According to DFT (r2SCAN), Hf2TiN2 in No. 12 has a density of 11.04 g/cm³, an E_hull (compound itself excluded from the hull) of 28 meV atom⁻¹, an atomization energy per atom of 7.01 eV per atom and a Fermi-level density of states of 0.37 per eV per atom. At the r2SCAN+rVV10 level, Ge3AsTe6 in P21/m shows a density of 6.09 g/cm³, an E_hull (compound itself excluded from the hull) of 81 meV atom⁻¹, an atomization energy per atom of 2.99 eV per atom and a Fermi-level density of states of 0.29 per eV per atom. According to r2SCAN+rVV10, MgB2C2 in Pnnm has a density of 2.55 g/cm³, an E_hull (compound itself excluded from the hull) of -108 meV atom⁻¹ and an atomization energy per atom of 6.19 eV per atom. According to r2SCAN+rVV10, Hg3Se2S in No. 9 has a density of 7.88 g/cm³, an E_hull (compound itself excluded from the hull) of 32 meV atom⁻¹, an atomization energy per atom of 2.00 eV per atom and a Fermi-level density of states of 0.01 per eV per atom. According to DFT (r2SCAN), Ba2TaN3 in No. 15 has a density of 6.79 g/cm³, an E_hull (compound itself excluded from the hull) of -256 meV atom⁻¹ and an atomization energy per atom of 5.70 eV per atom. According to DFT (PBEsol), PtAs in No. 164 has a density of 11.70 g/cm³, an E_hull (compound itself excluded from the hull) of 78 meV atom⁻¹ and a Fermi-level density of states of 0.37 per eV per atom. According to DFT (r2SCAN), orthorhombic dibarium silicate in No. 62 has a density of 5.44 g/cm³, an E_hull (compound itself excluded from the hull) of -76 meV atom⁻¹ and an atomization energy per atom of 6.14 eV per atom. Experiment gives it a density of 5.4 g/cm³. At the DFT (r2SCAN) level, V15GeP64 in No. 5 shows a density of 3.51 g/cm³, an E_hull (compound itself excluded from the hull) of 18 meV atom⁻¹ and an atomization energy per atom of 4.03 eV per atom. According to DFT (r2SCAN), Sc8Ti9RhB36 in No. 166 has a density of 4.31 g/cm³, an E_hull (compound itself excluded from the hull) of 25 meV atom⁻¹, an atomization energy per atom of 6.57 eV per atom and a Fermi-level density of states of 0.17 per eV per atom. At the DFT (r2SCAN) level, Ag2CdGeSe4 in No. 82 shows a density of 5.62 g/cm³, an E_hull (compound itself excluded from the hull) of -1 meV atom⁻¹ and an atomization energy per atom of 2.98 eV per atom. According to DFT (r2SCAN), CaSnO3 in Pnma has a density of 5.55 g/cm³, an E_hull (compound itself excluded from the hull) of -23 meV atom⁻¹ and an atomization energy per atom of 5.25 eV per atom. In the lab, it shows a density of 5.572 g/cm³ (perovskite type, X-ray cell volume). According to DFT (r2SCAN), Fe31IrPd32 in No. 139 has a density of 10.06 g/cm³, an E_hull (compound itself excluded from the hull) of 23 meV atom⁻¹, an atomization energy per atom of 4.53 eV per atom and a Fermi-level density of states of 0.63 per eV per atom. At the DFT (r2SCAN) level, Ga4Sb2O9 in No. 55 shows a density of 5.77 g/cm³, an E_hull (compound itself excluded from the hull) of -2 meV atom⁻¹ and an atomization energy per atom of 4.66 eV per atom. According to DFT (r2SCAN), NiBe2 in No. 70 has a density of 5.00 g/cm³, an E_hull (compound itself excluded from the hull) of 19 meV atom⁻¹, an atomization energy per atom of 4.42 eV per atom and a Fermi-level density of states of 0.24 per eV per atom. According to DFT (r2SCAN), GaCrSe3 in No. 62 has a density of 4.94 g/cm³, an E_hull (compound itself excluded from the hull) of -26 meV atom⁻¹ and an atomization energy per atom of 3.58 eV per atom. At the r2SCAN+rVV10 level, LiSnN in P63mc shows a density of 5.17 g/cm³, an E_hull (compound itself excluded from the hull) of 60 meV atom⁻¹ and an atomization energy per atom of 3.60 eV per atom.